First-principles data

Compound	Space group	System	Functional	Remark	Result
atomic F adsorbed on fluorinated MgO(111), with 13.1 bridging F per nm²	-	coverage 1.09 per nm²	RPBE-D3//r2SCAN+rVV10	not checked against measurements; the gap nearly closes, so it's sensitive to the cell and method; a bond of the surface opens	ΔE_ads (negative means binding) -1.35 eV; adsorption energy using one-half the total energy of free F2 as the zero -0.37 eV
OH/H-terminated Si(100)-(2×1) (one of each per dimer, all OH on the same side of the dimer row)	-	band of the Si-H stretch of SiH bonded to three Si (one mode per cell) at the reacting site before the step O-H* + HfCl4 → O-HfCl3* + HCl, 1.2 nm² supercell	GGA-PBEsol	not checked against measurements; rough, from few k-points	integrated IR absorption intensity per cell, summed over both in-plane polarisations 20 km/mol
amorphous mixed oxide of indium, gallium and zinc in the atomic proportions 5:1:6	-	O atom (neighbours In at 2.06 Å (which has 6 O), In at 2.07 Å (5 O), Zn at 2.25 Å (5 O), In at 2.27 Å (6 O)), melt-quench model no. 1, without defects, 1 eV smearing, energy calibration from the experimental ZnO peak position	r2SCAN with half a core hole	not checked against measurements; a learned potential made the glass	O K-edge σ_abs at peak 1 of 2 0.98 Mb; oxygen K-edge photoabsorption cross section at peak 2 of 2 1.27 Mb
iridium (Ir)	Fm-3m, #225	type A step (close-packed edge, {100}-type riser) between (111) terraces, unreconstructed, monatomic step, from vicinal (223), terrace width 11.0 Å	RPBE on rescaled PBEsol geometries	such dipoles came out smaller than the few measured ones	dipole moment per step-edge period μ_step (positive for a work function decrease) 0.125 D
amorphous Ga-Zn-O with Ga:Zn = 1:2	-	O atom (bonded to 1 Ga and 3 Zn; 3.39 Å from the defect) at an O vacancy (charge +2; the missing O was bonded to 4 Zn; nearest metals Zn at 2.2 Å, Zn at 2.6 Å, Zn at 3.0 Å, Ga at 3.1 Å and Zn at 3.2 Å)	r²SCAN	not checked against measurements; a learned potential made the glass; without the cell's charged background, about 0.2 eV higher per unit of positive charge; with the core hole its sign may differ	initial-state oxygen 1s core-electron binding energy minus its mean value in the film without defects -0.06 eV; initial-state O 1s core-level binding energy shift relative to the same atom in the defect-free structure 0.08 eV
the aqueous cleavage of the Ge-Si bond of GeH2(SiH3)-SiH3 (a cluster model of SiGe) by HO2⁻ (keeping its O-O bond)	-	3 further explicit waters, etchant at 1 mol/L, direct path with no adduct	ωB97M-V/SMD//B3LYP-D4	this method missed its lab check; no saddle was found, so a constrained structure stands in for it	electronic energy of the first transition state relative to the separated reactants (Ge-O forms and Ge-Si breaks) 68.9 kJ/mol
Ru-adsorbed RuAl(110) surface in the CsCl structure, 1 Ru atom per cell	-	slab cell with in-plane area A = 101 Å^2	r2SCAN + Boltzmann transport	this method missed its lab check on pure metals	1 − p, with p the Fuchs specularity parameter (0 for specular reflection) 0.645; ⟨Δρ·d⟩ per surface, average over current directions, thick film 7.04 μΩ cm nm; thickness-normalised excess resistivity Δρ·d for one surface of a thick film, current in the [001] direction 3.70 μΩ cm nm; thickness-normalised excess resistivity Δρ·d for one surface of a thick film, current in the [1-10] direction 10.38 μΩ cm nm; diffuse-scattering cross-section of a single defect 23.6 Å²; added resistivity × thickness versus the clean surface, scaled to one defect per nm² 2.57 μΩ cm nm
amorphous HfO2 with 6.7 OH per nm²	-	reaction Hf(NMe2)4 → HfC8H24N4(H)* (in which the surface's O-H bond parts, with what it took from the surface in brackets; Hf(NMe2)4 = tetrakis(dimethylamido)hafnium) at a full inhibitor layer of (dimethylamino)trimethylsilane (bound by SiMe3(NMe2) + H* → SiC3H9* + C2H7N; 2.5 per nm²), less one molecule per cell,, 1.19 nm² cell, gas at 10 Pa	transition-state theory on HSE06-D3(BJ)//r2SCAN+rVV10	not checked against measurements; from a constrained structure, not a true saddle; one patch of a glass that a learned potential made; the product can fall back, so it assumes a further step that takes 1 s; with estimated vibrations	log10 of the site-normalized net reaction rate in s⁻¹ at 150 °C, with competing channels neglected -4.6; log10 of the site-normalized net reaction rate in s⁻¹ at 250 °C, with competing channels neglected -7.7; log10 of the site-normalized net reaction rate in s⁻¹ at 350 °C, with competing channels neglected -9.8
PSG with a 1:8 P:Si atomic ratio (modeled as Si32P4O74)	-	reaction P-O + HF → P-F + H-O of one molecule with one P-O bond, minimum over the sampled bonds of this type	r2SCAN on r2SCAN+rVV10 geometries	the same calculation in r2SCAN+rVV10 missed its lab check on reaction energies; the glass is a bond-switching model	net reaction energy E_rxn (reference: molecule in vacuum and empty glass matrix, negative values favorable) -0.58 eV
amorphous indium gallium oxide (2:1 In:Ga) with one O replaced by Cl	-	charge -1, as a chloride ion, with two electrons trapped near it, with Cl bonded to In at 2.46 Å, In at 2.52 Å, In at 2.64 Å, In at 2.98 Å	r²SCAN	a learned potential made the glass	wavenumber of the highest harmonic normal mode of the defect in a frozen host 320 cm⁻¹; atoms-in-molecules (AIM) charge on that chlorine atom -0.66 e
orthorhombic (Pca2_1) Hf0.5Zr0.5O2(001) ferroelectric capacitor with W(110) electrodes at zero bias	-	8 cation planes thick, ordered alloy, bcc W strained to fit the film, abrupt single-domain model, polarization counted from cubic fluorite, with 1/2 H added for each outermost cation at its top interface, polarized away from the top interface, at the interface that the polarization points toward	r2SCAN+rVV10	not checked against measurements	number of contacts from film O to electrode W, normalized by interface area 8.8 per nm²; shortest distance from a film oxygen atom to an electrode tungsten atom 2.01 angstrom; ⟨d⟩ of O(film)–W(electrode) contacts 2.09 angstrom; number of contacts from film Zr to electrode W, normalized by interface area 15.1 per nm²; shortest distance from a film zirconium atom to an electrode tungsten atom 2.82 angstrom; ⟨d⟩ of Zr(film)–W(electrode) contacts 3.26 angstrom
2H-molybdenum diselenide	P6_3/mmc, #194	In atom occupying a Mo lattice site (In_Mo)	DD-RSH-CAM	this method missed its lab check	upper limit of the stable charge-state range 0.00 e; q_min (lowest stable charge state) -2 e
amorphous MoO3 with 4.1 OH per nm² (a model of molybdenum's native oxide)	-	reaction O-H* + Hf(NMe2)4 → O-Hf(NMe2)3* + HNMe2 (Hf(NMe2)4 = tetrakis(dimethylamido)hafnium) at a full inhibitor layer of aniline (bound by aniline + OH* → C6H6N* + H2O; 2.7 per nm²), 1.46 nm² cell	rev-vdW-DF2//r2SCAN+rVV10	not checked against measurements; one patch of a glass that a learned potential made	final-state energy with products adsorbed, relative to reactants at infinite separation -2.65 eV
CdTe	F-43m	Se on Te's site at the intrinsic stacking fault on (111), charge 0	r²SCAN	-	Bader charge of Se at the site nearest the fault plane -0.82 e; nearest-neighbor distance of Se on the site nearest the fault plane 2.697 angstrom; net atomic charge of Se from Bader analysis, far from the fault -0.82 e; Se nearest-neighbour distance far from the fault plane 2.696 angstrom; defect relaxation volume away from the fault, in the bulk-like region -13.9 Å^3
N-covered Mo(100) at a coverage of 5.1 N atoms/nm², starting from the clean surface	-	reaction N(g) → N(surface), surface unit cell of 0.79 nm²	rev-vdW-DF2//r2SCAN+rVV10	r2SCAN+rVV10 missed its lab check; r2SCAN+rVV10's magnetism here may be an artefact	integral reaction energy at this coverage, averaged from zero coverage -7.73 eV
(Ba, F) co-doped rutile TiO2 with 1 Ba replacing Ti and 2 F replacing O in 16 formula units	-	lowest-energy config. found, stress = 0, SG P1, ideal rutile axes, a ≤ b	GGA-PBEsol	not checked against measurements; the rutile cell is partly reconstructed; the rutile cell can't hold a distortion that may lower it; undoped rutile TiO2 comes out much too soft; includes local shifts around the defects	mean polar displacement Δ_Ti along a 0.007 angstrom; average Ti polar off-centering along b 0.074 angstrom; mean polar displacement Δ_Ti along c 0.043 angstrom